Formula, Space group, Case, expt., Theory, Result
A15 Mo3Si, Pm-3n, "In substituting for Si, 1 in 8", -, r²SCAN, unit-cell edge length a 4.911 Å; ⟨d⟩ from the doped site to its 12 NNs 2.813 Å; per-atom volume change ΔV/V0 1.640 %
Pd₂SeS₃, P2₁, -, -, r²SCAN+rVV10, unit-cell edge length a 5.647 Å; unit-cell parameter b 5.547 Å; c 7.586 Å
chalcopyrite magnesium germanium diarsenide, -, "molybdenum substitutional on germanium, 1 out of 8", -, r²SCAN, unit-cell edge length a 5.949 Å; c 11.20 Å; ⟨d⟩ from the doped site to its 4 NNs 2.406 Å; per-atom volume change ΔV/V0 0.428 %
MgYSc2Cu4, R-3m, "Zn substituting for Cu (11-fold site), 1 in 16", -, r²SCAN, unit-cell edge length a 4.565 Å; c 23.57 Å; ⟨d⟩ from the doped site to its 11 NNs 3.012 Å; per-atom volume change ΔV/V0 0.626 %
NiTi, Pnma, "molybdenum substitutional on titanium, 1 out of 16", -, r²SCAN, unit-cell edge length a 5.131 Å; unit-cell parameter b 4.080 Å; c 5.088 Å; ⟨d⟩ from the doped site to its 11 NNs 2.661 Å; per-atom volume change ΔV/V0 -0.265 %
In₃Ga₅As₇Sb, P1, "silicon substitutional on indium (next to 4 As), 1 out of 6", -, r²SCAN, unit-cell edge length a 4.155 Å; unit-cell parameter b 9.232 Å; c 11.03 Å; ⟨d⟩ from the doped site to its 4 NNs 2.417 Å; per-atom volume change ΔV/V0 -1.101 %
K₂BaCd₂Te₄, P-1, "mercury substitutional on cadmium, 1 out of 6", -, r²SCAN, unit-cell edge length a 4.688 Å; unit-cell parameter b 8.938 Å; c 9.319 Å; ⟨d⟩ from the doped site to its 4 NNs 2.935 Å; per-atom volume change ΔV/V0 -0.672 %
MgCu₂In, P6₃/mmc, -, -, r²SCAN, unit-cell edge length a 4.357 Å; c 8.026 Å
NiAs-type aluminium arsenide, P6₃/mmc, "bismuth substitutional on aluminum, doped with 6.25% bismuth", -, r²SCAN, unit-cell edge length a 3.788 Å; c 6.038 Å; ⟨d⟩ from the doped site to its 6 NNs 2.823 Å; per-atom volume change ΔV/V0 3.702 %
Al2Te2BrI, P1, -, -, HSE06+D3, unit-cell edge length a 4.095 Å; unit-cell parameter b 6.914 Å; c 8.242 Å; density 3.799 g/cc; average nearest-neighbor distance 2.467 Å; average Br nearest-neighbor distance 2.261 Å
zirconium tungstate, -, "nitrogen substitutional on oxygen (1-fold site) in a sheet, 1 out of 24", -, HSE, unit-cell edge length a 5.882 Å; thickness d from the bottommost to the topmost atom 6.911 Å; mean distance between the dopant and the closest atom 1.788 Å; relative change in area per atom -0.516 %
BaPdN, P42/mmc, "O substituting for N, 1 in 8", -, r²SCAN, unit-cell edge length a 3.938 Å; c 8.133 Å; ⟨d⟩ from the doped site to its 2 NNs 2.050 Å; per-atom volume change ΔV/V0 -0.029 %
Hf₃S₂Te₄, P3m1, "arsenic substitutional on tellurium (site 1 of 4), 1 out of 16", -, r²SCAN+D3(BJ), unit-cell edge length a 3.835 Å; c 19.55 Å; ⟨d⟩ from the doped site to its 3 NNs 2.610 Å; per-atom volume change ΔV/V0 -0.841 %
Bi₂S₂Se, -, isolated sheet, -, r²SCAN, unit-cell edge length a 4.078 Å; thickness d from the bottommost to the topmost atom 6.762 Å
K₃WO₃F₃, R3, "barium substitutional on potassium (site 2 of 3), 1 out of 12", -, r²SCAN, unit-cell edge length a 6.265 Å; c 15.20 Å; ⟨d⟩ from the doped site to its 6 NNs 2.591 Å; per-atom volume change ΔV/V0 0.765 %
Ca₃ZnAl₃Sn₂, P-62m, -, -, r²SCAN, unit-cell edge length a 7.319 Å; c 4.505 Å; density 4.004 g/cc; average nearest-neighbor distance 2.887 Å; separation of the closest pair of atoms 2.801 Å
MgCu₂SiSe₄, I-42m, "germanium substitutional on silicon, 1 out of 4", -, r²SCAN, unit-cell edge length a 5.689 Å; c 10.92 Å; ⟨d⟩ from the doped site to its 4 NNs 2.395 Å; per-atom volume change ΔV/V0 0.775 %
Ti2GaGe3, Amm2, -, -, r²SCAN, unit-cell edge length a 3.671 Å; unit-cell parameter b 3.660 Å; c 14.17 Å
Hf2MoPt, Fm-3m, "Zr substituting for Hf, 12.5% Zr", -, r²SCAN, unit-cell edge length a 6.576 Å; ⟨d⟩ from the doped site to its 8 NNs 2.857 Å; per-atom volume change ΔV/V0 0.340 %
1T-PtS2, P-3m1, "Pd substituting for Pt, 1 in 9", -, r²SCAN+D3(BJ), unit-cell edge length a 3.550 Å; c 5.070 Å; ⟨d⟩ from the doped site to its 6 NNs 2.393 Å; per-atom volume change ΔV/V0 -0.362 %
Mg₂LaPt₂, P2/m, "calcium substitutional on magnesium, 1 out of 12", -, r²SCAN, unit-cell edge length a 4.248 Å; unit-cell parameter b 4.280 Å; c 5.941 Å; ⟨d⟩ from the doped site to its 8 NNs 2.967 Å; per-atom volume change ΔV/V0 1.648 %
Au13In3, P-6m2, "Mg substituting for In (site 1 of 2), 1 in 6", -, r²SCAN, unit-cell edge length a 5.888 Å; c 9.616 Å; ⟨d⟩ from the doped site to its 12 NNs 2.917 Å; per-atom volume change ΔV/V0 -0.768 %
lanthanum dititanate, C2/m, -, La2Ti2O7 (P21): density 5.6 g/cm³, r²SCAN, "unit-cell edge length a 7.484 Å; unit-cell parameter b 9.593 Å; c 5.157 Å; density 4.440 g/cc; average nearest-neighbor distance 1.924 Å; ∠(a, c) of the conventional cell 101.2 degrees"
Rb2CdSe2O6, R-3m, "S substituting for Se, 1 in 6", -, HSE, unit-cell edge length a 5.748 Å; c 19.91 Å; ⟨d⟩ from the doped site to its 3 NNs 1.530 Å; per-atom volume change ΔV/V0 -1.109 %
RhCo₂Ni₃Al₆, P4mm, "iron substitutional on rhodium, 1 out of 4", -, GGA-PBEsol, unit-cell edge length a 2.865 Å; c 17.19 Å; ⟨d⟩ from the doped site to its 14 NNs 2.665 Å; per-atom volume change ΔV/V0 -0.622 %
Ni₃Cu, Pmm2, "platinum substitutional on nickel (site 1 of 3), 1 out of 24", -, r²SCAN, unit-cell edge length a 2.479 Å; unit-cell parameter b 4.077 Å; c 4.324 Å; ⟨d⟩ from the doped site to its 12 NNs 2.541 Å; per-atom volume change ΔV/V0 1.722 %
InPS2Se2, P1, "Te substituting for S (site 1 of 2), 1 in 12", -, HSE, unit-cell edge length a 5.964 Å; unit-cell parameter b 6.003 Å; c 6.238 Å; mean distance between the dopant and the closest atom 2.433 Å; per-atom volume change ΔV/V0 1.872 %
Nb₄PtRh₁₁, I4/mmm, -, -, r²SCAN, unit-cell edge length a 7.762 Å; c 7.721 Å
Hf₂TiSnS₈, C2/m, -, -, r²SCAN+D3(BJ), "unit-cell edge length a 13.22 Å; unit-cell parameter b 3.585 Å; c 12.46 Å; density 4.932 g/cc; average nearest-neighbor distance 2.487 Å; ∠(a, c) of the conventional cell 117.2 degrees"
Zn₃Al₂Si₃N₈, Pm, "carbon substitutional on nitrogen (site 7 of 8), doped with 6.25% carbon", -, r²SCAN, unit-cell edge length a 5.388 Å; unit-cell parameter b 3.059 Å; c 10.28 Å; ⟨d⟩ from the doped site to its 4 NNs 1.912 Å; per-atom volume change ΔV/V0 -0.319 %
AgCd₂GaS₄, Pmn2₁, "gold substitutional on silver, 1 out of 4", -, HSE, unit-cell edge length a 8.241 Å; unit-cell parameter b 6.928 Å; c 6.655 Å; ⟨d⟩ from the doped site to its 4 NNs 2.701 Å; per-atom volume change ΔV/V0 0.309 %
CsRbAuCl, R3m, "Sr substituting for Rb, 1 in 7", -, r²SCAN, unit-cell edge length a 4.806 Å; c 24.72 Å; ⟨d⟩ from the doped site to its 6 NNs 3.052 Å; per-atom volume change ΔV/V0 -2.204 %